Computed values

crystal	symmetry	method	mean distance from Sn to its 4 nearest neighbours [Å]
Hf2TiSnZn2N2	Amm2	r2SCAN meta-GGA	2.460